Computed values

- LaCaGe in P-62m, #189: r2SCAN meta-GGA magnetisation 0.13 T, spin polarisation at Fermi level 93 %
- Zr3Ti2In3 in P63/mcm: r2SCAN meta-GGA magnetisation 0.13 T, spin polarisation at Fermi level -48 %
- AgHf<sub>2</sub>Sc<sub>2</sub> in I4/mmm, #139: r2SCAN meta-GGA magnetisation 0.14 T, spin polarisation at Fermi level -10 %
- V<sub>2</sub>AmRb<sub>3</sub>O<sub>8</sub> in P-3m1, #164: r2SCAN meta-GGA magnetisation 0.28 T
- Y12Fe6Zn in Im-3: r2SCAN meta-GGA magnetisation 0.22 T, spin polarisation at Fermi level -1 %
- NaCeSe2 in R-3m: r2SCAN+rVV10 magnetisation 0.11 T
- Co<sub>3</sub>Yb<sub>2</sub>O<sub>8</sub> in C2, #5: r2SCAN+U magnetisation 0.25 T
- tetragonal Heusler SnFeRh<sub>2</sub>: r2SCAN meta-GGA magnetisation 0.81 T, spin polarisation at Fermi level -8 %; vs lab value: saturation moment per atom 0.76 μB (tetragonally distorted Heusler, from low-field study)
- LaPuN3 in P-1: r2SCAN meta-GGA magnetisation 0.31 T
- Ir<sub>3</sub>RhBa<sub>2</sub>Sb<sub>4</sub> in P-4m2, #115: r2SCAN meta-GGA magnetisation 0.035 T, spin polarisation at Fermi level 5 %
- In<sub>3</sub>Co<sub>28</sub>La<sub>18</sub> in I4/mmm, #139: r2SCAN meta-GGA magnetisation 0.40 T, spin polarisation at Fermi level -19 %
- BaAg2F6 in P-31m: r2SCAN meta-GGA magnetisation 0.15 T, spin polarisation at Fermi level -100 %
- CeKCs<sub>2</sub>F<sub>6</sub> in Fm-3m, #225: r2SCAN+U magnetisation 0.052 T
- Cs2FeO4 in Pnma: r2SCAN+U magnetisation 0.16 T
- Pu<sub>3</sub>KCs<sub>4</sub>O<sub>12</sub> in Immm, #71: r2SCAN meta-GGA magnetisation 0.098 T
- Ga<sub>2</sub>RuCoY in I-4m2, #119: r2SCAN meta-GGA magnetisation 0.009 T, spin polarisation at Fermi level -34 %
- MgMnPd14 in P4/mmm: r2SCAN meta-GGA magnetisation 0.37 T, spin polarisation at Fermi level -30 %
- Ac2NiCoO6 in R-3: r2SCAN+U magnetisation 0.29 T
- YbNaAs<sub>2</sub>O<sub>7</sub> in C2, #5: r2SCAN meta-GGA magnetisation 0.075 T
- NpAcYO<sub>6</sub> in P-31c, #163: r2SCAN+U magnetisation 0.078 T
- Am<sub>3</sub>Al<sub>4</sub>LaO<sub>12</sub> in C2, #5: r2SCAN meta-GGA magnetisation 0.33 T
- Ni<sub>5</sub>Fe<sub>4</sub> in I4/mmm, #139: r2SCAN meta-GGA magnetisation 1.80 T, spin polarisation at Fermi level -69 %
- CrZn<sub>2</sub>N<sub>3</sub> in Cmc2<sub>1</sub>, #36: r2SCAN meta-GGA magnetisation 0.17 T, spin polarisation at Fermi level 100 %
- CuPbK<sub>2</sub>F<sub>8</sub> in P-1, #2: r2SCAN meta-GGA magnetisation 0.057 T